cyclo[C(O)CH2CHCHCHCH2CH2CH] adsorbed on Cu(111) / rev-vdW-DF2 / closest O(ads)–Cu(surf) contact 2.08 Å / closest C(ads)–Cu(surf) contact 2.11 Å / intramolecular O–C bond length of the adsorbed species 1.32 Å / longest C-C bond length in the adsorbate 1.52 Å